Calculated properties

## reaction SiH3Cl* → SiH3* + Cl* on Si-terminated PtSi(011) (axes b < a < c) precovered with 5.1 F per nm², supercell area of 1.58 nm²
harmonic transition-state theory on optB88-vdW//rev-vdW-DF2 results
remark: the same calculation in rev-vdW-DF2 missed its lab check on clean surfaces' barriers; the surface itself rearranges; the layer rearranges into a higher form than its reference, and a lower one may exist
log10 of the reverse rate constant in s⁻¹ at 300 °C, per site at unit coverages: 1.0

## amorphous Ga-Zn oxide (Ga:Zn = 1:2), O atom (neighbours Zn at 1.95 Å (which has 3 O), Zn at 1.96 Å (4 O), Zn at 1.98 Å (5 O), Zn at 1.99 Å (4 O); 2.65 Å from the defect) at an O vacancy (charge 0; the missing O was bonded to 1 Ga and 3 Zn; nearest metals Zn at 1.4 Å, Ga at 1.7 Å, Zn at 1.9 Å, Zn at 2.4 Å and Zn at 3.4 Å)
r²SCAN ΔSCF results
remark: not checked against measurements; a learned potential made the glass
O 1s core-level binding energy shift relative to the O average in the defect-free film: -0.54 eV

## H-covered Si(001)-2×1, reaction Si(SiH3)4(g) + H* → Si(SiH3)3* + SiH4(g) (exchange with a surface group; the two bonds swap partners) at a surface Ge atom next to Ge, 2.36 nm² cell
RPBE//r²SCAN+rVV10 results
remark: not checked against measurements
E(separated products) − E(separated reactants): 0.22 eV

## β-Si3N4(0001) functionalized with NH2 at 6.0/nm² and NH at 6.0/nm², loss peak (mostly the N-H stretch of hydrogen-bonded NH2 bonded to Si) in the infrared difference spectrum (after less before, reacting groups only, field normal to the surface, 20 cm-1 line width) of the step N-HfCl(NH2)2* + NH3 → N-Hf(NH2)3* + HCl (earlier: HfCl4 binds at N-H and loses Cl as HCl, then NH3 replaces the grafted group's Cl with NH2, releasing HCl (twice)), 1.5 nm² surface cell
r²SCAN+rVV10 results
remark: such values missed their lab check in r2SCAN+rVV10; the product may have lower forms
harmonic wavenumber: 3281 1/cm

## reaction Rh(CH2CHCHCH2)(Cp)* → Rh(CH2CHCHCH)(Cp)* + H* on Rh(111) precovered with 5.7 NH per nm², supercell area of 1.57 nm²
RPBE//rev-vdW-DF2 results
TS energy vs. gas-phase reactant: 2.62 eV

## first-order saddle point on the gas-phase ligand-exchange pathway from WO(CH3)F3 + Al(CH3)3 to WO(CH3)2F2 + Al(CH3)2F, on the S = 0 spin surface
ωB97X-V results
length of the developing aluminum–fluorine bond: 1.73 Å
MBO of the forming Al–F bond: 0.78

## zinc-blende InAs (F-43m), Au on In's site, neutral, 2 unpaired electrons
PBEsol results
remark: from a small supercell, whose images affect the defect strongly; the host's gap nearly or wholly closes in this functional
on-site force constant of Au along the softest direction: 5.4 eV/Å²
on-site force constant of Au along the intermediate principal axis: 5.4 eV/Å²
maximum principal value of the onsite force-constant tensor Φ_ii of the gold atom: 6.5 eV/Å²

## aqueous-phase scission of the germanium–silicon bond in GeH(SiH3)2-SiH3 (a molecular model for SiGe) by the NH2O⁻ ion, explicit solvation by 3 extra waters, 1 molar etchant, direct channel, not via an adduct
LC-ωPBE-D3(BJ)/SMD//B3LYP-D4 results
remark: this method missed its lab check; the change with temperature is unreliable; ωB97M-V's barriers for Ge and SiGe are far above those from measured etch rates
per-bond log10 TST rate (rate in s⁻¹) for 1 M etchant at T = 80 °C: -10.3

## Ge(110) surface with each topmost Ge atom bonded to one H atom, etch step (*Ge)(*GeH)2Ge• + ClF3(g) → (*Ge)(*GeH)2GeF + ClF2(g) (the dangling bond taking F from ClF3), cell area 1.36 nm²
HSE06-D3(BJ)//r²SCAN+rVV10 results
remark: not checked against measurements; other bonds change too
adsorbed product complex energy with respect to the isolated reactants: -4.84 eV

## acid hydrolysis of the Si-C bond of SiF3-CH2OH by H3O⁺ in water (cluster model of an as-deposited or plasma-treated low-k film), 3 extra explicit H2O, [etchant] = 1 M, associative pathway
r²SCAN-D4/SMD//B3LYP-D4 results
remark: this method missed its lab check; the change with temperature is unreliable; probably too high, as the hydronium must stay beside the bond
per-bond log10 TST rate (rate in s⁻¹) for 1 M etchant at T = 80 °C: -10.4
per-bond log10 TST rate (rate in s⁻¹) for 1 M etchant at T = 160 °C: -8.2

## hydroxylated α-Al2O3(0001), with 15.3 bridging OH per nm², band of the bend of CH bonded to two C and Ru (mixed with the bend of OH bonded to two Al; the 5th highest in wavenumber of 5 such; 6 modes per cell) at the reacting site after the step O-H* + RuCp2 → O-Ru(C5H5)* + CpH, 1.4 nm² cell
r²SCAN+rVV10 results
remark: the product may have lower forms
assigned motion's contribution to the vibrational band: 66 %

## C (Fd-3m), Ir on C's site, charge 0, spin 1/2, about C3v symmetry, nucleus: C with 4 C at 1.51 to 1.55 Å, 3.83 Å from the atom with the most spin, mean of 3 alike
HSE06 results
principal ¹³C hyperfine coupling constant of smallest magnitude: 33.0 MHz
intermediate-magnitude principal value of the ¹³C hyperfine tensor: 33.0 MHz
A(¹³C) principal value (largest in magnitude): 41.4 MHz
core-polarization contribution to the ¹³C isotropic hyperfine coupling constant: -2.12 MHz

## ordered Mg0.5Zn0.5Se (P-4m2), In_Mg, alloy with ordered site occupancies
DD-RSH-CAM results
remark: a lower state may be missing; this method missed its lab check
transition level (+1/-1) above E_v: 3.45 eV
transition level (+1/-1) below E_c: 0.30 eV

## amorphous indium-zinc oxide (2:1 In:Zn), Zn atom (bonded to 4 O; 3.61 Å from the defect) at interstitial H (charge -1; as H on metal; nearest metals Zn at 1.8 Å, In at 1.9 Å, Zn at 2.3 Å, Zn at 2.9 Å and In at 3.5 Å)
r2SCAN results
remark: not checked against measurements; a learned potential made the glass; usually not the lowest form at this charge; without the cell's charged background, about 0.2 eV higher per unit of positive charge; with the core hole its sign may differ
initial-state Zn 1s core-level binding energy shift relative to the Zn average in the defect-free film: -0.01 eV
initial-state Zn 1s core-level binding energy shift relative to the same atom in the defect-free structure: 0.02 eV

## α-cristobalite SiO2(101) with a single-silanol density of 4.9 nm⁻², reaction O-H* + Si(OMe)4 + H2O → O-Si(OMe)3* + MeOH + H2O (first ligand exchange), cell area 1.63 nm²
HSE06-D3(BJ)//r²SCAN+rVV10 results
remark: not checked against measurements
E_coads of both molecules prior to reaction, negative for binding: -1.89 eV
net energy change from isolated reactants to isolated products: -0.81 eV
final-state energy with the by-product desorbed, referenced to the isolated reactants (best site found): -0.98 eV
reaction energy ΔE from non-interacting reactants to adsorbed products, desorption not included: -1.84 eV
combined desorption energy of both gaseous products: 1.03 eV

## amorphous In-Zn oxide (In:Zn = 1:5), Zn atom (bonded to 4 O; 3.33 Å from the defect) at interstitial H (charge -1; as H on metal; nearest metals Zn at 1.7 Å, Zn at 1.7 Å, Zn at 2.1 Å, Zn at 2.6 Å and In at 3.1 Å)
r2SCAN results
remark: not checked against measurements; a learned potential made the glass; usually not the lowest form at this charge; without the cell's charged background, about 0.2 eV higher per unit of positive charge; with the core hole its sign may differ
initial-state Zn 1s core-level binding energy shift relative to the Zn average in the defect-free film: -0.40 eV
initial-state Zn 1s core-level binding energy shift relative to the same atom in the defect-free structure: 0.07 eV

## reaction Co(acac)2* → Co(acac)* + acac* on Si-terminated CoSi2(111) precovered with 6.1 Co per nm², 1.49 nm² cell, acac: acetylacetonate
r²SCAN+rVV10//rev-vdW-DF2 results
remark: the same calculation in rev-vdW-DF2 missed its lab check on clean surfaces' barriers; may include the slab's own magnetism; the barrier may be too high, as the path starts above the reactants' lowest state; may be bound too weakly, as this method favours another spin
barrier height from the adsorbed reactant to the transition state: 0.56 eV

## amorphous gallium-zinc oxide (2:1 Ga:Zn), O atom (bonded to 2 Ga and 1 Zn; 3.66 Å from the defect) at interstitial H (charge -1; as a hydroxyl; nearest metals Ga at 2.4 Å, Zn at 2.5 Å, Zn at 2.6 Å, Zn at 2.6 Å and Ga at 2.7 Å)
LAK on r²SCAN geometries results
remark: such values missed their lab check; a learned potential made the glass; metals trap two of the electrons; includes a lasting rearrangement of the glass
oxygen-17 quadrupolar coupling C_Q: 4.91 MHz

## added boron atom in amorphous TiSi, ensemble average over cells
r²SCAN on a learned potential's geometries results
remark: a learned potential made the glass; too high, as those sites weren't relaxed in DFT
median energy of the non-lowest sites above the most stable: 1.66 eV

## Ta (Im-3m), Sc_Ta
r2SCAN results
remark: not checked against measurements
heat of solution of Sc from bulk scandium: 0.90 eV

## thermal ALD of ZrAl3 on Al-terminated D023-ZrAl3(110) from Zr(N(CH3)2)3Cp, then Al(CH3)2Cl, then H2, doses: 10 Pa for 2 s then 100 Pa for 10 s then 100 Pa for 10 s, with 5 s purges
a mean-field microkinetic model on r²SCAN+rVV10//rev-vdW-DF2 (worse than guessing on published processes) results
remark: this model missed its lab check; the model has no sink for the precursor's carbon, so any that stays limits growth; no growth of ZrAl3, with solid ZrC favoured; that may be false, as this functional puts deposition too far uphill
net Al GPC at 100 °C: 0.00 atoms/nm²
net Zr GPC at 100 °C: 0.00 atoms/nm²

## silicon vacancy close to the interface between a SiO2 overlayer and 4H-SiC(1-100), interface 1, 1.9 Å deep in SiC (4H polytype), site with C coordination number 4
r2SCAN results
remark: one site in one model; the defect moves or rebonds away from this site; a broken-symmetry spin state; the same calculation in HSE06 missed its lab check
(0/-2) charge transition level above the VBM of 4H-SiC: 1.92 eV

## bare (0001)-oriented Ru, band of the symmetric Si-C stretch of CH3 bonded to Ru and Si (one mode per cell) at the reacting site before the step SiMe3* → SiMe2* + Me* (earlier: SiMe3(NMe2) dissociates at its bond to NMe2), 1.0 nm² surface cell
r²SCAN+rVV10 results
average length of the stretching bonds: 1.929 Å
Cartesian interatomic force constant along the bond: 9.0 eV/Å²

## gas-phase dissociative electron attachment e⁻ + PH(NEt2)2 → P(NEt2)2 + H⁻
PBE0-D3(BJ)//ωB97X-D3(BJ) results
remark: not checked against measurements
minimum energy thermochemically required for the reaction at 0 K: 2.47 eV

## Au monomer on Nb(110)
r²SCAN+rVV10 results
d_min(adatom–Nb) at the saddle point of the lowest-energy hopping path: 2.65 Å
adatom z coordinate at the saddle point of the easiest hop, with the clean surface's topmost atom at z = 0: 2.12 Å
Bader charge at the saddle point for the most favorable hop: -0.73 e
adatom spin moment magnitude (Hirshfeld) at the lowest-barrier hopping saddle point: 0.00 μ_B

## adsorbed layer of Ru atoms on Al/Ru-terminated RuAl(110), supercell area of 1.01 nm²
rev-vdW-DF2 results
remark: not checked against measurements
mean energy of formation per adsorbate from Ru(s) at 1.0 per nm²: 1.53 eV
mean energy of formation per adsorbate from Ru(s) at 15.8 per nm²: 0.47 eV
mean energy of formation per adsorbate from Ru(s) at 16.8 per nm²: 0.49 eV

## CH3C(CH2)CH3/Mo3Si(110) (Si-terminated, Si precoverage 14.8 nm⁻²), supercell area of 1.35 nm²
optB88-vdW//rev-vdW-DF2 results
remark: the same calculation in rev-vdW-DF2 missed its lab check on clean surfaces; the surface itself rearranges; the layer rearranges into a higher form than its reference, and a lower one may exist; an adsorbed state may be short-lived; the layer has a lower arrangement that the search missed; it binds differently on the clean surface
ΔE_ads relative to the clean surface (positive = weaker adsorption): -1.20 eV

## bilayer of WSiGeN4 (N-Si-N-W-N-Ge-N from the bottom) on MoSi2N4 midway between AbBcBbA BcCaCcB and AbBcBbA CaAbAaC stacking, stacking sequence read from the bottom up, capital letters denote anions, lattice-matched by strain
HSE06-D3(BJ) on r²SCAN+rVV10 geometries results
remark: not checked against measurements
electrostatic potential step Δφ across the slab (vacuum above minus below): -562.5 mV

## 4H-SiC (P6_3mc), pair made of silicon-site phosphorus and silicon-site vanadium, 4H polytype, charge 0, spin 1, on the quasi-cubic site of Si and the quasi-cubic site of Si, about C1 symmetry, nucleus: Si with 4 C at 1.83 to 1.93 Å, 3.08 Å from the atom with the most spin
r²SCAN on HSE06 geometries results
net unpaired spin inside the atomic Voronoi polyhedron: 0.011 electrons

## PtAl2 (Fm-3m), dissolved Sc, rich limits set by the pure elements or spontaneous vacancies, ignoring other compounds
r2SCAN results
remark: this method missed its lab check
equilibrium activation energy Q for diffusion via Al vacancies in the Pt-rich limit, measured from its lowest-energy site: 1.84 eV
equilibrium activation energy Q for diffusion via Al vacancies in the Al-rich limit, measured from its lowest-energy site: 3.29 eV

## hexagonal La2O3 (P-3m1), N on O's site, net spin 1 μB at charge +2 and 0 μB at charge +1
DD-r²SCAN results
remark: one charge is never the lowest (negative U); such barriers missed their lab check, and real ones can be far lower
classical electron capture barrier at charge +2 from the configuration coordinate diagram: 1.24 eV
non-radiative electron-capture barrier by Marcus theory, starting from charge state +2: 0.91 eV

## reconstructed a-InGaZnO4 surface with OH, further modified with 0.9 HF per nm², recoil ejection of F from the surface, primary knock-on atom F, 0.22 Å deeper than the outermost atom, 1 F–Ga bond to the slab, directed along the normal toward vacuum, 1.16 nm² cell, 0 K
r²SCAN molecular dynamics results
remark: not checked against measurements; a learned potential made the glass
outward E_kin of F after escape (estimate for 6.012 eV recoil): 0.31 eV
outward E_kin of F after escape (estimate for 8.412 eV recoil): 2.58 eV